Calculated properties

r²SCAN+rVV10 gives the (112) surface of MnFe2B4 [Immm] a work function of 5.09 eV. r²SCAN+rVV10 predicts that the Bi5InHg2(31-1) surface [No. 8] (remark: perhaps lowered by a distortion) has an E_surf of 0.44 J/m^2.